Simulation summary

A two-dimensional crystal of tetragonal Ti3Se2 (I4/mmm) (2L) was studied in DFT-r2SCAN, where its density of states within about 0.2 eV of the Fermi level equals 0.418 states/eV per atom.
Within r2SCAN+rVV10, rhombohedral V6Fe7(10-11) surface (R-3m) (film 11.8 angstroms in thickness) (remark: doubtful) is found to have a density of states within about 0.2 eV of the Fermi level of 0.932 states/eV per atom, a spin polarisation near the Fermi level of -6.91 % and a largest spin moment on one atom of 3.166 μB.
Within r2SCAN+rVV10, hexagonal CoAl6Ge2(10-10) surface (P-62m) (film 23.0 angstroms in thickness) is found to have a density of states within about 0.2 eV of the Fermi level of 0.251 states/eV per atom.
Within PBEsol+D3(BJ), a film, in (10-10) orientation, of CaSn2 (thickness of about 12 Å, with substitution of the outermost Sn by Pb) is found to have a density of states within about 0.2 eV of the Fermi level of 0.388 states/eV per atom.